Simulation summary

Q: What does r2SCAN-D4//ωB97X-D3(BJ) give for gaseous WCp (name: (cyclopentadienyl)tungsten) (remark: not checked against measurements; a ground state's spin is unsure; a structure keeps a stray imaginary mode; the ion may have a lower form)?
A: The adiabatic ionization potential is 6.22 eV.

Task: estimate the PBE0-D3(BJ)//ωB97X-D3(BJ) result for gaseous C2F5 (name: pentafluoroethyl radical).
Answer: adiabatic ionization potential 9.30 eV

Q: What does r2SCAN-D4//ωB97X-D3(BJ) give for gaseous GaCl2(NMe2) (name: dichloro(dimethylamido)gallium) (remark: not checked against measurements)?
A: The adiabatic ionization potential is 8.15 eV, the electron affinity E(optimized neutral) − E(optimized anion) is 1.32 eV and the anion VDE is 2.28 eV.

Q: What does ωB97M-V//ωB97X-D3(BJ) give for gaseous (CH3)2CHNCHNC(CH3)2 (remark: not checked against measurements)?
A: The adiabatic ionization potential is 8.08 eV.

Q: What does B2GP-PLYP-D3(BJ)//ωB97X-D3(BJ) give for gaseous GeF3I (name: trifluoroiodogermane) (remark: not checked against measurements)?
A: The adiabatic ionization potential is 10.59 eV and the electron affinity E(optimized neutral) − E(optimized anion) is 2.00 eV.

Q: What does CCSD(T)//ωB97X-D3(BJ) give for gaseous Ge(SiH3)4 (name: tetrakis(silyl)germane) (remark: not checked against measurements)?
A: The adiabatic ionization potential is 8.77 eV, the electron affinity E(optimized neutral) − E(optimized anion) is 0.18 eV and the anion VDE is 1.50 eV.

Task: estimate the r2SCAN-D4//ωB97X-D3(BJ) result for gaseous Zr(NH2)(NMe2) (name: amido(dimethylamido)zirconium) (remark: not checked against measurements; a ground state's spin is unsure).
Answer: adiabatic ionization potential 5.60 eV, vertical electron affinity 0.29 eV and electron affinity E(optimized neutral) − E(optimized anion) 0.38 eV

Task: estimate the ωB97M-V//ωB97X-D3(BJ) result for gaseous SnF3(NH3) (name: amminetrifluorotin) (remark: not checked against measurements).
Answer: adiabatic ionization potential 7.78 eV

Task: estimate the ωB97M-V//ωB97X-D3(BJ) result for gaseous Rh(CO)(PH3) (name: carbonyl(phosphine)rhodium) (remark: not checked against measurements; a ground state's spin is unsure).
Answer: adiabatic ionization potential 7.07 eV

Task: estimate the PBE0-D3(BJ)//ωB97X-D3(BJ) result for gaseous SnCl3(NSi2H6) (name: trichloro(disilylamido)tin) (remark: not checked against measurements; the ion is at best metastable).
Answer: adiabatic ionization potential 9.18 eV

Task: estimate the ωB97M-V//ωB97X-D3(BJ) result for gaseous RhI4 (name: rhodium tetraiodide) (remark: not checked against measurements; unsure, as CCSD(T) disagrees; a ground state's spin is unsure).
Answer: IP_ad (cation rearranges during geometry optimization) 8.23 eV

Task: estimate the CCSD(T)//ωB97X-D3(BJ) result for gaseous AsF3 (name: arsenic trifluoride) (remark: not checked against measurements).
Answer: adiabatic ionization potential 12.28 eV, electron affinity E(optimized neutral) − E(optimized anion) 0.51 eV and anion VDE 2.89 eV

Q: What does ωB97M-V//ωB97X-D3(BJ) give for gaseous FeOF2 (name: difluorooxoiron) (remark: not checked against measurements; a ground state's spin is unsure; spin-contaminated)?
A: The adiabatic ionization potential is 11.72 eV.

Task: estimate the PBE0-D3(BJ)//ωB97X-D3(BJ) result for gaseous AlH2(NiPr2) (name: (diisopropylamido)dihydridoaluminium) (remark: not checked against measurements).
Answer: adiabatic ionization potential 7.41 eV

Task: estimate the ωB97M-V//ωB97X-D3(BJ) result for gaseous MgClI (name: chloroiodomagnesium) (remark: not checked against measurements).
Answer: adiabatic ionization potential 9.62 eV, vertical electron affinity 0.47 eV, electron affinity E(optimized neutral) − E(optimized anion) 1.09 eV and anion VDE 1.80 eV

Q: What does ωB97M-V//ωB97X-D3(BJ) give for gaseous CH3CHNCHNCH(CH3)2 (remark: not checked against measurements)?
A: The adiabatic ionization potential is 8.39 eV.

Q: What does CCSD(T)//ωB97X-D3(BJ) give for gaseous AlH2(NEt2) (name: (diethylamido)dihydridoaluminium) (remark: not checked against measurements)?
A: The adiabatic ionization potential is 8.00 eV.

Task: estimate the ωB97M-V//ωB97X-D3(BJ) result for gaseous C4H3S (SMILES [c]1ccsc1) (remark: not checked against measurements; a ground state's spin is unsure).
Answer: adiabatic ionization potential 8.56 eV

Q: What does ωB97M-V//ωB97X-D3(BJ) give for gaseous SbH2(OiPr) (name: dihydrido(isopropoxo)antimony) (remark: not checked against measurements; the ion is at best metastable)?
A: The adiabatic ionization potential is 8.76 eV.

Task: estimate the ωB97M-V//ωB97X-D3(BJ) result for gaseous Ge(allyl)Cl2 (name: (allyl)dichlorogermanium) (remark: not checked against measurements).
Answer: adiabatic ionization potential 7.51 eV

Task: estimate the ωB97M-V//ωB97X-D3(BJ) result for gaseous B(iPr)Cl (name: chloro(isopropyl)boron) (remark: not checked against measurements).
Answer: adiabatic ionization potential 6.34 eV

Task: estimate the PBE0-D3(BJ)//ωB97X-D3(BJ) result for gaseous MnMe2 (name: dimethylmanganese) (remark: not checked against measurements).
Answer: adiabatic ionization potential 7.58 eV, vertical electron affinity 0.41 eV, electron affinity E(optimized neutral) − E(optimized anion) 0.46 eV and anion VDE 0.42 eV

Q: What does r2SCAN-D4//ωB97X-D3(BJ) give for gaseous PCl2(NHtBu) (name: (tert-butylamino)dichlorophosphine) (remark: not checked against measurements; the ion is at best metastable)?
A: The adiabatic ionization potential is 8.30 eV.

Q: What does r2SCAN-D4//ωB97X-D3(BJ) give for gaseous Me2S (name: dimethyl sulfide)?
A: The adiabatic ionization potential is 8.38 eV.

Q: What does B2GP-PLYP-D3(BJ)//ωB97X-D3(BJ) give for gaseous WF6 (name: tungsten hexafluoride) (remark: not checked against measurements)?
A: The adiabatic ionization potential is 13.80 eV, the vertical electron affinity is 2.47 eV, the electron affinity E(optimized neutral) − E(optimized anion) is 3.02 eV and the anion VDE is 3.51 eV.

Task: estimate the B2GP-PLYP-D3(BJ)//ωB97X-D3(BJ) result for gaseous Mo(CO)5(CNMe) (name: pentacarbonyl(methyl isocyanide)molybdenum) (remark: not checked against measurements).
Answer: adiabatic ionization potential 7.70 eV

Task: estimate the PBE0-D3(BJ)//ωB97X-D3(BJ) result for gaseous Cu(NMe2) (name: (dimethylamido)copper) (remark: not checked against measurements; a structure keeps a stray imaginary mode).
Answer: adiabatic ionization potential 6.65 eV

Task: estimate the ωB97M-V//ωB97X-D3(BJ) result for gaseous CH3CHCHO (remark: not checked against measurements).
Answer: adiabatic ionization potential 8.68 eV

Task: estimate the r2SCAN-D4//ωB97X-D3(BJ) result for gaseous IO (name: iodine monoxide).
Answer: adiabatic ionization potential 9.63 eV

Q: What does PBE0-D3(BJ)//ωB97X-D3(BJ) give for gaseous PtS2 (name: platinum disulfide) (remark: not checked against measurements; a ground state's spin is unsure)?
A: The IP_ad (cation rearranges during geometry optimization) is 9.32 eV.

Task: estimate the ωB97M-V//ωB97X-D3(BJ) result for gaseous In(SiCl3)Cl (name: chloro(trichlorosilyl)indium) (remark: not checked against measurements).
Answer: adiabatic ionization potential 7.05 eV

Q: What does r2SCAN-D4//ωB97X-D3(BJ) give for gaseous Hdmamp (name: 1-dimethylamino-2-methyl-2-propanol)?
A: The adiabatic ionization potential is 7.16 eV.